First-principles data

Compound; Space group; Case; Functional; Result
HfO2; No. 31; sheared by +2.25% between the [100] and [010] axes; PET-OMAD-S+D3(BJ) (machine-learned potential); "ΔE vs. the undeformed cell 1.710 meV atom⁻¹; shearing stress (τ) 2.255 GPa"
Cd4MgHgBe2Te8; Imm2; +3.6% shear strain between [001] and [010]; DFT (r2SCAN); "directionally averaged hole effective mass (harmonic mean) 0.279 m_e; ΔE vs. the undeformed cell 3.064 meV atom⁻¹; shearing stress (τ) 0.862 GPa"